Rb2ZnNiCl6 [P-3m1]
functional: hybrid DFT (HSE06)
remark: doubtful: it includes the strain energy of another functional's geometry
mixing enthalpy with respect to P63/mmc RbNiCl$_3$ and P63/mmc RbZnCl$_3$: -0.483 meV/atom